{"formula": "non-crystalline HfO2 with 6.7 surface OH groups per square nanometer", "case": "reaction Si(nBu)(OH)3 → C4H11O3Si* + H* (by O-H scission; Si(nBu)(OH)3 = butyltrihydroxysilane), in-plane cell area 1.19 nm², pressure of the gas 10 Pa", "xc": "transition-state theory on HSE06-D3(BJ)//r2SCAN+rVV10", "remark": "r2SCAN+rVV10 missed its lab check on sticking probabilities; one patch of a glass that a learned potential made; other bonds change too", "log10 of the rate constant of the reaction from the adsorbed state in s⁻¹ (250 °C)": 10.6}